Calculated properties

Formula & Space group & Case & Method & Surface energy [J/m2] \\
\hline
ErY2CuO6 & #12 & (111) surface & r2SCAN & 0.92 \\